## bixbyite indium oxide, K hopping between interstitial positions, path: the lowest for long-range travel, charge +1
r²SCAN results
remark: a rival form or path lies close; not checked against measurements
activation energy for migration under hydrostatic strain, volume change -1.5%: 1.895 eV
activation energy for migration under hydrostatic strain, volume change +1.5%: 1.792 eV
diffusion barrier with -2% equibiaxial strain applied in the (001) plane (most favourable orientation): 1.776 eV
diffusion barrier with +2% equibiaxial strain applied in the (001) plane (most favourable orientation): 1.511 eV
minimum hopping barrier among orientations at ε = -1% under uniaxial stress σ ∥ [110]: 1.862 eV
minimum hopping barrier among orientations at ε = +1% under uniaxial stress σ ∥ [110]: 1.866 eV

## monoclinic HZO (HfZrO₄) in No. 7, S hopping between interstitial positions, an ordered alloy, path: the lowest for long-range travel along one line, charge +2
r²SCAN results
remark: a rival form or path lies close; not checked against measurements
activation energy for migration under hydrostatic strain, volume change -1.5%: 1.544 eV
activation energy for migration under hydrostatic strain, volume change +1.5%: 1.244 eV
diffusion barrier at -2% equibiaxial strain in the (001) plane: 1.898 eV
diffusion barrier at +2% equibiaxial strain in the (001) plane: 0.821 eV
migration barrier Em, uniaxially stressed along [100] to -1% strain: 1.516 eV
migration barrier Em, uniaxially stressed along [100] to +1% strain: 1.256 eV

## m-hafnium oxide, Pd hopping between interstitial positions, path: the lowest for long-range travel within one plane, charge 0
r²SCAN results
remark: a rival form or path lies close; not checked against measurements
activation energy for migration under hydrostatic strain, volume change -1.5%: 2.706 eV
activation energy for migration under hydrostatic strain, volume change +1.5%: 2.316 eV
diffusion barrier at -2% equibiaxial strain in the (001) plane: 2.710 eV
migration barrier Em, uniaxially stressed along [100] to -1% strain: 2.545 eV
migration barrier Em, uniaxially stressed along [100] to +1% strain: 2.474 eV

## beta-silicon nitride, Fe hopping between interstitial positions, path: the lowest for long-range travel along one line, charge +1
r²SCAN results
remark: the supercell may bias an open shell's anisotropy; not checked against measurements
activation energy for migration under hydrostatic strain, volume change -1.5%: 0.553 eV
activation energy for migration under hydrostatic strain, volume change +1.5%: 0.521 eV
diffusion barrier at -2% equibiaxial strain in the (001) plane: 0.630 eV
diffusion barrier at +2% equibiaxial strain in the (001) plane: 0.447 eV
minimum hopping barrier among orientations at ε = -1% under uniaxial stress σ ∥ [100]: 0.524 eV
minimum hopping barrier among orientations at ε = +1% under uniaxial stress σ ∥ [100]: 0.492 eV

## hcp ruthenium in No. 194, diffusion of Ru-site Ag via Ru vacancies, path: the lowest for long-range travel
GGA-PBEsol results
remark: a rival form or path lies close; this method missed its lab check
activation energy for migration under hydrostatic strain, volume change -1.5%: 2.565 eV
activation energy for migration under hydrostatic strain, volume change +1.5%: 2.403 eV
diffusion barrier at -2% equibiaxial strain in the (001) plane: 2.630 eV
diffusion barrier at +2% equibiaxial strain in the (001) plane: 2.246 eV
minimum hopping barrier among orientations at ε = -1% under uniaxial stress σ ∥ [100]: 2.465 eV
minimum hopping barrier among orientations at ε = +1% under uniaxial stress σ ∥ [100]: 2.411 eV

## rutile germanium dioxide, Ru hopping between interstitial positions, path: the lowest for long-range travel along one line, charge +2
r²SCAN results
remark: a rival form or path lies close; not checked against measurements
activation energy for migration under hydrostatic strain, volume change -1.5%: 2.729 eV
activation energy for migration under hydrostatic strain, volume change +1.5%: 2.511 eV
diffusion barrier at -2% equibiaxial strain in the (001) plane: 2.669 eV
diffusion barrier at +2% equibiaxial strain in the (001) plane: 2.682 eV
minimum hopping barrier among orientations at ε = -1% under uniaxial stress σ ∥ [100]: 2.732 eV
minimum hopping barrier among orientations at ε = +1% under uniaxial stress σ ∥ [100]: 2.735 eV

## 4H-silicon carbide, Ge hopping between interstitial positions, path: the lowest for long-range travel within one plane, charge 0
r²SCAN results
remark: a rival form or path lies close; not checked against measurements
activation energy for migration under hydrostatic strain, volume change -1.5%: 1.802 eV
activation energy for migration under hydrostatic strain, volume change +1.5%: 1.962 eV
diffusion barrier at +2% equibiaxial strain in the (001) plane: 2.154 eV
minimum hopping barrier among orientations at ε = -1% under uniaxial stress σ ∥ [100]: 1.814 eV
minimum hopping barrier among orientations at ε = +1% under uniaxial stress σ ∥ [100]: 1.897 eV

## zinc-blende gallium phosphide, C hopping between interstitial positions, path: the lowest for long-range travel, charge 0
r²SCAN results
remark: not checked against measurements
activation energy for migration under hydrostatic strain, volume change -1.5%: 0.826 eV
activation energy for migration under hydrostatic strain, volume change +1.5%: 0.834 eV
diffusion barrier with -2% equibiaxial strain applied in the (001) plane (most favourable orientation): 1.022 eV
diffusion barrier with +2% equibiaxial strain applied in the (001) plane (most favourable orientation): 0.790 eV
minimum hopping barrier among orientations at ε = -1% under uniaxial stress σ ∥ [110]: 0.897 eV
minimum hopping barrier among orientations at ε = +1% under uniaxial stress σ ∥ [110]: 0.797 eV

## anatase titanium dioxide, Ga hopping between interstitial positions, path: the lowest for long-range travel, charge +3
r²SCAN results
remark: not checked against measurements
activation energy for migration under hydrostatic strain, volume change -1.5%: 0.879 eV
activation energy for migration under hydrostatic strain, volume change +1.5%: 0.877 eV
diffusion barrier at -2% equibiaxial strain in the (001) plane: 0.835 eV
diffusion barrier at +2% equibiaxial strain in the (001) plane: 0.985 eV
minimum hopping barrier among orientations at ε = -1% under uniaxial stress σ ∥ [100]: 0.821 eV
minimum hopping barrier among orientations at ε = +1% under uniaxial stress σ ∥ [100]: 0.857 eV

## body-centered cubic molybdenum, diffusion of Mo-site Ta via Mo vacancies, path: the lowest for long-range travel
GGA-PBEsol results
remark: a rival form or path lies close; this method missed its lab check
activation energy for migration under hydrostatic strain, volume change -1.5%: 1.341 eV
activation energy for migration under hydrostatic strain, volume change +1.5%: 1.341 eV
diffusion barrier with -2% equibiaxial strain applied in the (110) plane (most favourable orientation): 1.208 eV
diffusion barrier with +2% equibiaxial strain applied in the (110) plane (most favourable orientation): 1.221 eV
minimum hopping barrier among orientations at ε = -1% under uniaxial stress σ ∥ [100]: 1.333 eV
minimum hopping barrier among orientations at ε = +1% under uniaxial stress σ ∥ [100]: 1.336 eV

## diamond cubic Si in Fd-3m, Hf migration by the interstitial mechanism, path: the lowest for long-range travel, charge +1
r²SCAN results
remark: a change of spin could lower the barrier; this method missed its lab check
activation energy for migration under hydrostatic strain, volume change -1.5%: 2.553 eV
activation energy for migration under hydrostatic strain, volume change +1.5%: 2.382 eV
diffusion barrier with -2% equibiaxial strain applied in the (001) plane (most favourable orientation): 2.488 eV
diffusion barrier with +2% equibiaxial strain applied in the (001) plane (most favourable orientation): 2.216 eV
minimum hopping barrier among orientations at ε = -1% under uniaxial stress σ ∥ [110]: 2.441 eV
minimum hopping barrier among orientations at ε = +1% under uniaxial stress σ ∥ [110]: 2.382 eV

## β-gallium oxide in No. 12, Mn hopping between interstitial positions, path: the lowest for long-range travel along one line, charge +3
r²SCAN results
remark: a rival form or path lies close; the supercell may bias an open shell's anisotropy; not checked against measurements
activation energy for migration under hydrostatic strain, volume change -1.5%: 0.550 eV
activation energy for migration under hydrostatic strain, volume change +1.5%: 0.592 eV
diffusion barrier at -2% equibiaxial strain in the (001) plane: 0.632 eV
diffusion barrier at +2% equibiaxial strain in the (001) plane: 0.563 eV
migration barrier Em, uniaxially stressed along [100] to -1% strain: 0.561 eV
migration barrier Em, uniaxially stressed along [100] to +1% strain: 0.585 eV